Calculated properties

| Formula | Symmetry | Functional | Remark | Result |
|---|---|---|---|---|
| AlB2-type NbB2 | P6/mmm, no. 191 | r2SCAN meta-GGA | - | atomic volume 9.2 Å3/atom |
| KLaIn4I8 | I-4, no. 82 | r²SCAN+rVV10 | - | net magnetic moment μ 0.00 Bohr magnetons per atom |
| MoSiSe2S2 | P3m1, no. 156 | rev-vdW-DF2 | - | net magnetic moment μ 0.00 Bohr magnetons per atom |
| SrPbCu4O4 | P2/c, no. 13 | r²SCAN+U | - | density ρ 6.68 g/cc |
| ScIr3B | Pm-3m, no. 221 | revTPSS | - | net magnetic moment μ 0.00 Bohr magnetons per atom |
| (211) Cs2RbBiTe3 surface | P2_13, no. 198 | r²SCAN+rVV10 | perhaps lowered by a distortion | surface energy per unit area 0.28 J m⁻² |
| Ba16Ga8TaNb7O48 | Fm-3m, no. 225 | r2SCAN meta-GGA | - | density ρ 6.89 g/cc; energy relative to competing phases 0 meV/atom; atomisation energy per atom 6.01 eV per atom |
| Tl12GeO4(TeO3)4 | I-43m, no. 217 | r²SCAN with independent particles and HSE06's gap, where absorption reaches 1 per μm | - | threshold energy hν for an absorption coefficient of 1 per micron 2.71 eV |